Calculated properties

When Cd substituting for Ga in Mg4RhGa in I4/mcm (1 in 4) is calculated with DFT (PBEsol) (remark: doubtful), the ΔE_sub is 0.34 eV.
We ran r2SCAN meta-GGA on titanium at the manganese position (site 2 of 2) in rhombohedral CrMn3S6 in R-3 (1/9 substitution) and found that its ΔE_sub is -2.01 eV.
We ran PET-OMAD-S (machine-learned potential) on bromine at the selenium position (site 2 of 4) in monoclinic Ge8S3Se4Te in Cm (1/12 substitution) and found that its ΔE_sub is 0.00 eV.
We ran PET-OMAD-S (machine-learned potential) on Nb substituting for Pd (next to 9 Pd and 5 Ti) in Ti3Pd5 in P4/mmm (1 in 20) and found that its ΔE_sub is 1.67 eV.
We ran PET-OMat-S+D3(BJ) (machine-learned potential) on tin at the bismuth position (3-fold site) in rhombohedral CaBi2TiO6 in R3 (1/6 substitution) and found that its ΔE_sub is 0.32 eV.
When Sn substituting for Zn in Mg4Au2Zn in R-3m (1 in 7) is calculated with PET-MAD-S 1.6 (machine-learned potential), the ΔE_sub is 0.30 eV.
When silicon at the germanium position (site 1 of 3) in triclinic SrGe2O5 in P-1 (1/8 substitution) is calculated with DFT (PBEsol), the ΔE_sub is -2.69 eV.
We ran HSE06 hybrid DFT on Hf substituting for Y in MgY2Sn9 in P4/mmm (1 in 4) and found that its ΔE_sub is 1.95 eV.